{"compound": "B_Al, B_Ga or B_In at the In₀.₅Al₀.₅P/In₀.₅Ga₀.₅P(001) interface", "system": "1.55×10¹⁴ atoms/cm²", "method": "DFT-HSE06", "segregation energy (from the interior of In0.5Ga0.5P) [eV]": 0.00, "segregation energy (from the interior of In0.5Al0.5P) [eV]": -0.08, "partition energy (inside In0.5Al0.5P less inside In0.5Ga0.5P) [eV]": 0.07, "shift of the band offsets (In0.5Al0.5P less In0.5Ga0.5P) [eV]": 0.00}